Computed values

Crystal, Symmetry, Case, Functional, Remark, "Relative resistivity change in a transverse magnetic field (orbital effect, averaged over three axes, B times mean free path of 100 T nm) [%]", "Relative resistivity change in a transverse magnetic field (orbital effect, averaged over three axes, B times mean free path of 1000 T nm) [%]", Ordinary (orbital) longitudinal magnetoresistance averaged over three axes at a field–mean-free-path product of 100 T nm [%], Ordinary (orbital) longitudinal magnetoresistance averaged over three axes at a field–mean-free-path product of 1000 T nm [%]
LaIr2Ge2, P4/nmm, r2SCAN structure, PBEsol + Boltzmann transport with a constant mean free path, not checked against measurements, 0.77, 35, 0.28, 5.9
Ti6Ge5, Ibam, "r2SCAN structure, axes c < a < b", LAK + Boltzmann transport with a constant mean free path, not checked against measurements, 4.7, 94, 2.1, 31
trigonal SrAl2Ge2, #164, r2SCAN structure, r²SCAN + Boltzmann transport with a constant mean free path, "not checked against measurements; its Fermi surface is small, so slight doping could change this greatly; it has a gap, or nearly one, in some functional, so may be no metal", 5.3, 220, 1.6, 20
tetragonal Pt5HgP, #123, r2SCAN structure, r²SCAN + spin-orbit coupling + Boltzmann transport with a constant mean free path, not checked against measurements, 1.3, 34, 0.35, 11
tetragonal SrRu2As2, #139, r2SCAN structure, PBEsol + Boltzmann transport with a constant mean free path, not checked against measurements, 0.47, 19, 0.083, 2.2
L12 TaRh3, Pm-3m, r2SCAN structure, HSE06 + Boltzmann transport with a constant mean free path, not checked against measurements, 0.29, 22, 0.021, 0.36
SnP3, R-3m, r2SCAN structure, r²SCAN + spin-orbit coupling + Boltzmann transport with a constant mean free path, not checked against measurements, 0.51, 21, 0.30, 15
Heusler Cu2ZrIn, -, r2SCAN structure, PBEsol + Boltzmann transport with a constant mean free path, not checked against measurements, 0.21, 11, 0.27, 14
orthorhombic W3CoB3, #63, "r2SCAN structure, axes a < b < c", LAK + Boltzmann transport with a constant mean free path, not checked against measurements, 4.6, 95, 2.3, 33
hexagonal Ti2PbC, #194, r2SCAN structure, PBEsol + Boltzmann transport with a constant mean free path, not checked against measurements, 1.1, 34, 0.61, 9.6
A15 Nb3Al, -, r2SCAN structure, PBEsol + Boltzmann transport with a constant mean free path, not checked against measurements; the lattice has imaginary phonons at 295 K in one or more functionals, 4.8, 88, 1.8, 18
cubic CaCu4In, #216, r2SCAN structure, r²SCAN + Boltzmann transport with a constant mean free path, not checked against measurements, 1.1, 31, 0.57, 13